Crystal & Theory & Remark & Result \\
\hline
amorphous silicon magnesium oxynitride (Mg/(Si+Mg) = 0.36, N/(N+O) = 0.29) & r2SCAN & a learned potential made the glass & static dielectric constant 7.39 \\
a-Ga0.05Ge0.4Te0.341Se0.209 & HSE06 & a learned potential made the glass & computed band gap excluding tail states 1.43 eV \\
a-As0.15Te0.187Se0.663 & r2SCAN+D3 & a learned potential made the glass & formation energy 0.0513 eV per atom \\
a-Hf0.6Y0.16Zr0.16Mg0.08O1.84 & r2SCAN with HSE06's shift & a learned potential made the glass & computed Tauc gap energy ET 5.33 eV; refractive index at 633 nm 2.082 \\
amorphous silicon zirconium oxynitride (Zr/(Si+Zr) = 0.11, N/(N+O) = 0.76) & r2SCAN & a learned potential made the glass & static dielectric constant 9.76 \\
a-Al0.72Zn0.12B0.11Ba0.05O1.42 & r2SCAN with HSE06's shift & a learned potential made the glass & computed Tauc gap energy ET 4.97 eV; refractive index at 633 nm 1.695 \\
a-Ge0.31Sb0.24Se0.45 & r2SCAN & a learned potential made the glass & static dielectric constant 21.9 \\
a-Al0.4Nb0.38Hf0.22O1.99 & r2SCAN+rVV10 & a learned potential made the glass & dens. 5.209 g cm⁻³; Young modulus 119 GPa; average coordination number of the cations 5.41; avg. bond length 1.952 Å; formation energy -3.16 eV per atom \\